| Formula | Symmetry | System | Method | Result |
|---|---|---|---|---|
| MgZr$_{4}$N$_{5}$ (magnesium zirconium nitride) | I4/m | wavelength: 633, thickness: 10 | r²SCAN, for the best-conducting or the mean polarisation | energy of the lowest plasmon for the best-conducting or the mean polarisation 2.78 eV |
| La$_{4}$Nb$_{3}$VO$_{16}$ (lanthanum niobium vanadium oxide) | P$\bar{4}$ | - | DD-RSH-CAM with spin-orbit coupling | computed band gap 6.22 eV |
| La2InTe | Cmcm | (010) surface | r²SCAN+rVV10 | work function 3.31 eV |
| CdAsP | Pna2$_{1}$ | temperature: 300 | DFT-HSE06 | lattice thermal conductivity in its best direction at 300 K by the Boltzmann equation in HSE06 7.62 W/(m K); mean lattice thermal conductivity with one isotope of each element at 300 K by the Boltzmann equation in HSE06 7.15 W/(m K); share of the heat-carrying phonons' scattering that is by four-phonon collisions at 300 K by the Boltzmann equation in HSE06 8.3 %; free path beyond which half of the heat is carried at 300 K by the Boltzmann equation in HSE06 275.9 nm; lattice thermal conductivity along a at 300 K by the Boltzmann equation in HSE06 7.30 W/(m K); lattice thermal conductivity along b at 300 K by the Boltzmann equation in HSE06 6.28 W/(m K) |
| HoRu₂B₂ | #70 | (101) surface plane | DFT-r2SCAN | surface energy 2.14 J/m2 |
| Ca$_{2}$BiScO$_{6}$ (calcium bismuth scandium oxide) | P2$_{1}$/c | - | DFT-HSE06 | volume 12.8 Å³/atom |
| Li$_{4}$Ba$_{3}$As$_{4}$ (lithium barium arsenide) | Immm | - | r²SCAN+rVV10 | net magnetic moment 0.00 μB/atom |
| LaRh$_{3}$Ge$_{2}$ (lanthanum rhodium germanide) | P6$_{3}$/mmc | - | DFT-r2SCAN | formation energy -0.79 eV/atom |